{"compound": "*SiHCl₃ → *SiHCl₂ + *Cl over Rh(100)", "method": "RPBE//rev-vdW-DF2", "remark": "not checked against measurements", "reaction energy with each species adsorbed separately [eV]": -1.64}